According to r²SCAN, Cl4 Cs1 O2 Re1 (P21/c) has a chlorine 3p occupation number per atom of 5.4 and a Cl 3p-band center vs. VBM (occupied states) of -1.40 eV.

At the r²SCAN level, Nb1 Ta6 Ti1 (Amm2) shows a titanium 3d occupation number per atom of 2.8, a centroid of the occupied Ti 3d PDOS (EF = 0) of -1.18 eV, a tantalum 5d occupation number per atom of 4.0, a centroid of the occupied Ta 5d PDOS (EF = 0) of -1.71 eV, a niobium 4d occupation number per atom of 4.4 and a centroid of the occupied Nb 4d PDOS (EF = 0) of -1.67 eV.